crystal & symmetry & theory & result \\
\hline
TaV(PO4)3 & R3c & r²SCAN+U & magnetisation 0.051 T \\
TcCa₃O₆ & No. 148 & r2SCAN & magnetisation 0.085 T \\
In₂Ni₉Fe & No. 123 & r2SCAN & magnetisation 0.59 T; spin polarisation at Fermi level -54 % \\
AmCs₃O₂Cl₄ & No. 15 & r²SCAN+rVV10 & magnetisation 0.15 T \\